PET-OMat-S (machine-learned potential) predicts that CuPd2Al4 (Cmmm) has a mean atomic volume of 15.4 Å^3/atom.